tetragonal lithium silver strontium arsenide LiAg<sub>3</sub>Sr<sub>4</sub>As<sub>4</sub> [I-42m] by HSE06 -> density 5.565 g/cm³, mean distance to the nearest neighbour 2.937 Å, lattice constant a 6.307 Å, lattice constant c 14.71 Å, mean distance from Li to its 4 nearest neighbours 2.784 Å, mean distance from Ag to its 4 nearest neighbours 2.827 Å